Simulation summary

| Crystal | Space group | System | Functional | Remark | Result |
|---|---|---|---|---|---|
| Ga₂NAs | No. 156 | - | vdW-DF | doubtful | mean Fermi velocity 3.988 10⁵ m/s |
| indium metaphosphate | No. 9 | under biaxial strain of +1.6% in the (001) plane | DFT-PBE | - | mean electron effective mass 0.62 electron masses |
| ordered W₀.₂₅Mo₀.₇₅N | No. 164 | +2% [11̄00] uniaxial strain | DFT (LDA) | - | calculated band gap 0.00 eV |
| Zr2SnPtS8 | C2/m | -1.2% biaxial strain in the (100) plane | DFT-PBE | - | mean electron effective mass 0.44 electron masses |
| Cd₆ZnS₇ | No. 119 | - | Stillinger-Weber (force field) | - | volume 24.0 Å³ per atom |
| Fe₅Co₄Pd | No. 123 | - | DFT-PBE | - | formation energy -0.04 eV per atom |
| PbSiCl6 | P312 | +2.25% shear strain between [11-20] and [0001] | PBE+D3(BJ) | - | mean distance to the nearest neighbour 2.319 Å; shortest distance from Pb to its first shell of neighbours 2.883 Å; longest distance from Pb to its first shell of neighbours 2.888 Å |
| SnSiO4 | P2 | - | DFT-PBEsol | - | volume 17.4 Å³ per atom |